Simulation summary

kesterite-type Cu2ZnSnS4, Co_Zn, 1/4 substitution / PBEsol / net spin magnetic moment per cell 3 μ_B / maximum atom-resolved spin moment 1.929 μ_B
Sc3BiTe2, (001) film, about 12 Å thick (on the ordered crystal's own axes) / r2SCAN / work function Φ 3.21 eV
TiWMoAl9 (space group Fmm2), neutral Al vacancy (next to 8 Al, 2 Mo and 2 W), 36-atom cell / HSE06 / mean density of states in a window of roughly ±0.4 eV centred on EF 0.175 states/eV per atom
ordered In0.5Ga0.25Al0.25P (space group I-42m, #121) / HSE06 / computed max. energy gap near EF 2.218 eV / computed occupied-unoccupied gap 2.218 eV [experiment: In0.5Ga0.25Al0.25P (alloy, F-43m): band gap 2.25 eV (disordered alloy, at direct-indirect crossover composition)]
RuRhAl2 (space group P4/mmm, #123) / SG4 / θD^el 543.7 K
CrAsSe (space group Pca2_1, #29) / HSE06 / computed max. energy gap near EF 1.723 eV / computed occupied-unoccupied gap 1.723 eV / maximum atom-resolved spin moment 3.148 μ_B
(110) ordered Cd0.5Hg0.5S surface (space group I-42d, #122), film thickness 4.1 Å / HSE06 / EA 3.79 eV
NaCl-type GaN, substitutional vanadium impurity at the Ga site, 1/16 substitution / TM / net spin magnetic moment per cell 1.938 μ_B / maximum atom-resolved spin moment 1.756 μ_B
stannite Cu2HgSnSe4 (space group I-42m, #121), Mo_Cu, 1/8 substitution / HSE06 (remark: doubtful: it includes the strain energy of another functional's geometry) / substitution energy 2.81 eV
(100) Bi2O2S surface (space group Pnnm, #58), film thickness 5.7 Å / PBEsol / E_surf 0.62 J/m²
ordered In0.8Al0.2P0.8As0.2 (space group I-4m2, #119), Zn_In (next to 4 P), with 5% zinc / HSE06 / computed max. energy gap near EF 1.484 eV / computed occupied-unoccupied gap 0.000 eV
(100) Ti5Pd surface (space group Cmmm, #65), film thickness 4.4 Å / HSE06 / mean density of states in a window of roughly ±0.2 eV centred on EF 1.145 states/eV per atom
PuGe3 (space group Pm-3m), (111) surface, 4.8 Å film / PBEsol+D3(BJ) (remark: not the ground state; doubtful) / mean density of states in a window of roughly ±0.2 eV centred on EF 1.958 states/eV per atom
La5CuBi3 (space group P6_3/mcm, #193), Gd_La (8-fold site), 1/20 substitution / HSE06 / degree of spin polarisation around EF 7.56 % / maximum atom-resolved spin moment 7.715 μ_B
Pd2Te (space group I4/mmm), (001) surface, 8.2 Å film / rev-vdW-DF2 (remark: doubtful: it includes the strain energy of another functional's geometry) / E_surf 1.26 J/m²
V4InC2Sb (space group P-6m2), Ta substituting for V (site 2 of 2), 1 in 16 / optB88-vdW / mean density of states in a window of roughly ±0.4 eV centred on EF 0.779 states/eV per atom